Calculated properties

formula & case & theory & remark & result \\
\hline
bare Nb(110) & ordered monolayer of the carboxylic acid C5H10O2 (R-COOH → RCOO* + ½ H2, R = butyl) & rev-vdW-DF2 & this kind of calculation missed its lab check; at one density or more, a carboxylate has bent over, and binds through its carbon too & packing density with the lowest energy per molecule among 3.72, 4.34 and 5.21 3.72 molecules/nm² \\
pristine (110) surface of rutile TiO₂ & ordered monolayer of the thiol C6HF5S (R-SH → RS* + H*, R = pentafluorophenyl, H* on a surface anion) & rev-vdW-DF2 & this kind of calculation missed its lab check; sensitive to the slab's thickness; at one density or more, not every molecule is bonded to the surface; at one density or more, protons moved, so the layer isn't quite the equation's product & packing density with the lowest energy per molecule among 2.09, 2.61 and 3.49 2.09 molecules/nm² \\
clean (001) surface of monoclinic ZrO₂ & ordered monolayer of the alcohol C12H26O (R-OH → RO* + H*, R = dodecyl, H* on a surface anion) & rev-vdW-DF2 & this kind of calculation missed its lab check; at one density or more, includes a rearrangement of the surface & preferred areal density based on per-molecule energy (2.48 versus 3.73) 3.73 molecules/nm² \\
clean RuAl(110) surface & ordered monolayer of the thiol C6H6S (R-SH → RS* + ½ H2, R = phenyl) & rev-vdW-DF2 & this kind of calculation missed its lab check; r2SCAN+rVV10's magnetism here may be an artefact; at one density or more, a ring has leant over, and binds through its carbons & preferred areal density based on per-molecule energy (3.19 versus 3.99) 3.19 molecules/nm² \\
clean platinum (111) surface & ordered monolayer of the alkyne C14H26 (R-C≡CH → RCC* + ½ H2, R = dodecyl) & r2SCAN+rVV10 on rev-vdW-DF2 geometries & this kind of calculation missed its lab check & packing density with the lowest energy per molecule among 3.75, 4.28 and 5 3.75 molecules/nm² \\
clean aluminum (111) surface & ordered monolayer of the sulfonic acid C4H10O3S (R-SO3H → RSO3* + ½ H2, R = butyl) & BEEF-vdW on rev-vdW-DF2 geometries & this kind of calculation missed its lab check & packing density with the lowest energy per molecule among 3.63, 4.15 and 4.84 3.63 molecules/nm² \\
clean iridium (111) surface & ordered monolayer of the carboxylic acid C3H6O2 (R-COOH → RCOO* + ½ H2, R = ethyl) & BEEF-vdW on rev-vdW-DF2 geometries & this kind of calculation missed its lab check & packing density with the lowest energy per molecule among 3.93, 4.49 and 5.24 4.49 molecules/nm² \\
clean tantalum (110) surface & ordered monolayer of the carboxylic acid C3H6O2 (R-COOH → RCOO* + ½ H2, R = ethyl) & optB88-vdW on rev-vdW-DF2 geometries & this kind of calculation missed its lab check; at one density or more, a carboxylate has bent over, and binds through its carbon too & packing density with the lowest energy per molecule among 3.72, 4.35 and 5.21 3.72 molecules/nm² \\